MoOSeCl7 (space group P-1)
functional: r²SCAN+U+rVV10
magnitude of the O quadrupole coupling constant: 1.42 MHz
highest nuclear quadrupole resonance frequency of oxygen: 0.415 MHz
electric field gradient Vzz at Se: -16.3 ×10²¹ V/m²
Se-site field-gradient asymmetry parameter: 0.06

ZrNi2Si2 (space group P4/nmm)
functional: DFT (r2SCAN)
Zr 4d projected DOS at the Fermi level (states/eV per Zr atom): 0.60
Ni 3d projected DOS at the Fermi level (states/eV per Ni atom): 0.37
Si 3p projected DOS at the Fermi level (states/eV per Si atom): 0.15

CdAs2 (space group Pna21)
functional: r²SCAN+rVV10
valence-band separation Ev1 − Ev2: 0.00 eV

Sc3PtZn2 (space group P-3m1)
functional: DFT (r2SCAN)
calculated band gap: 0.00 eV

CaAgAu2Zn2 (space group P-3m1)
functional: DFT (r2SCAN)
imaginary part of the interband dielectric function at 3 eV: 4.5
imaginary part of the interband dielectric function at 5 eV: 4.3

C18H4N2O4 (space group P21/c)
functional: r²SCAN+rVV10 shifted to the HSE06 gap
refractive index at 589 nm at 4° to the c axis: 1.65
nb(589 nm): 2.17
RI at 589 nm (almost normal to the bc plane): 2.43

AsHS2 (space group Pna21)
functional: r²SCAN+rVV10
cell volume per atom: 19.6 Å³/atom

CoMnB2O5 (space group P-1)
functional: r²SCAN+U shifted to the HSE06 gap
589 nm refractive index along an indicatrix axis inclined at 33° to a: 1.72
index of refraction at 589 nm along a principal axis tilted 36° from b: 1.79
refractive index at 589 nm at 42° to the c axis: 1.81

Rb2PuBr4F2 (space group P-1)
functional: r²SCAN+U
E above hull: 59 meV/atom
density: 4.52 g/cm³

YIrAl2 (space group Cmcm)
functional: DFT (r2SCAN)
CIE 1976 lightness: 78
CIELAB a* (+ red, − green): 1
colour coordinate b*: 8
C* value in CIELAB color space: 8

BaSrZr2O6 (space group Cmmm)
functional: hybrid DFT (HSE06)
calculated smallest valence-to-conduction band separation at the same k-point: 4.97 eV
calculated electronic band gap Eg with SOC included: 4.67 eV

Cs5SiAs3 (space group Pnma)
functional: r²SCAN+rVV10
11 component of the elastic stiffness tensor in Voigt notation: 35.7 GPa
12 component of the elastic stiffness tensor in Voigt notation: 14.4 GPa
13 component of the elastic stiffness tensor in Voigt notation: 7.1 GPa
22 component of the elastic stiffness tensor in Voigt notation: 32.2 GPa
23 component of the elastic stiffness tensor in Voigt notation: 13.0 GPa
33 component of the elastic stiffness tensor in Voigt notation: 26.2 GPa

Y3IrAu2Zn3 (space group P-62m)
functional: DFT (r2SCAN)
volume-normalised absorption cross-section of a small spherical particle in water over 400–700 nm: 22 μm²/μm³
volume-normalised absorption cross-section of a small spherical particle in water over 700–1350 nm: 5.6 μm²/μm³

ScMgPdAg (space group F-43m)
functional: DFT (r2SCAN)
Sc 3d electron count per atom (filled states): 1.9
barycentre of the filled part of the Sc 3d band referenced to the Fermi energy: -2.06 eV
Pd 4d electron count per atom (filled states): 9.4
barycentre of the filled part of the Pd 4d band referenced to the Fermi energy: -3.23 eV
Ag 4d electron count per atom (filled states): 9.8
barycentre of the filled part of the Ag 4d band referenced to the Fermi energy: -5.53 eV

CoRuP (space group Pnma)
functional: DFT (r2SCAN)
logarithmic volume derivative of the magnetic moment: 1.32
B: 253 GPa

LuAc2SbO7 (space group Imma)
functional: DFT (r2SCAN)
electron effective mass along c: 0.39 m₀
electron m* (∥ b): 0.43 m₀
electron effective mass along the a axis: 0.49 m₀

Ba3YPt2O9 (space group P-3m1)
functional: DFT (r2SCAN)
distance between the nearest platinum and oxygen atoms: 1.96 Å
distance between the nearest yttrium and oxygen atoms: 2.20 Å
distance between the nearest barium and oxygen atoms: 2.86 Å

BaAg2VSe3S (space group P1)
functional: r²SCAN+rVV10
electric field gradient Vzz at Ba: -3.39 ×10²¹ V/m²
Ba-site field-gradient asymmetry parameter: 0.77
magnitude of the Ba quadrupole coupling constant: 19.3 MHz
highest nuclear quadrupole resonance frequency of barium: 10.6 MHz
electric field gradient Vzz at V: -3.36 ×10²¹ V/m²
V-site field-gradient asymmetry parameter: 0.22

Sr5Au3 (space group I4/mcm)
functional: DFT (r2SCAN)
imaginary part of the interband dielectric function at 0.5 eV: 58
imaginary part of the interband dielectric function at 0.75 eV: 39
imaginary part of the interband dielectric function at 1 eV: 41
imaginary part of the interband dielectric function at 1.25 eV: 27
imaginary part of the interband dielectric function at 1.5 eV: 19
imaginary part of the interband dielectric function at 2 eV: 9.4

CsAuP2S7 (space group C2/c)
functional: r²SCAN+rVV10 shifted to the HSE06 gap
long-wavelength index of refraction: 2.31
electronic dielectric constant: 5.33
589 nm refractive index: 2.49
optical anisotropy Δn in the long-wavelength limit: 0.386
birefringence (λ = 589 nm): 0.547
direct absorption onset at α = 1 μm⁻¹: 2.53 eV

Mn3Rh4Sb (space group I4/mmm)
functional: DFT (r2SCAN)
magnetic moment per atom: 1.76 Bohr magnetons per atom

Ca6RuO8 (space group Fm-3m)
functional: r²SCAN shifted to the HSE06 gap
optical absorption coefficient for vertical transitions at a wavelength of 589 nm: 0.00 per μm
ideal solar cell efficiency for a 0.5 μm thick absorber with direct absorption only: 1.3 %

Ba2Zn2SnAs4 (space group C2/m)
functional: r²SCAN+rVV10
Sn 5p electron count per atom (filled states): 2.1
As 4s electron count per atom (filled states): 1.8
barycentre of the filled part of the As 4s band referenced to the Fermi energy: -10.46 eV
As 4p electron count per atom (filled states): 4.3
barycentre of the filled part of the As 4p band referenced to the Fermi energy: -2.42 eV

Ca2HfH8 (space group Imm2)
functional: DFT (r2SCAN)
E above hull: 0.0 meV/atom
cohesive energy of the solid: 3.22 eV per atom
density: 4.27 g/cm³
energy of formation including the spin-orbit interaction: -0.560 eV per atom